{"compound": "scandium tin sulfide Sc₂SnS₅", "space_group": "C2/m", "system": "temperature: 300", "method": "r²SCAN", "largest eigenvalue of κ_lat (r2SCAN, phonon BTE, T = 300 K) [W/m·K]": 8.71, "isotope-pure κ_ph at room temperature, averaged over directions (BTE, r2SCAN) [W/m·K]": 4.98, "four-phonon (4ph) share of scattering among the phonons responsible for heat transport at room temperature from the Peierls–Boltzmann equation in r2SCAN [%]": 6.8, "phonon mean-free-path at a normalised accumulated thermal conductivity of 0.5 at room temperature (Peierls–Boltzmann equation, r²SCAN) [nm]": 40.8, "lattice thermal conductivity κ_a at room temperature from r2SCAN BTE calculations [W/m·K]": 2.09, "lattice thermal conductivity along the b axis at room temperature (BTE, r2SCAN) [W/m·K]": 8.71}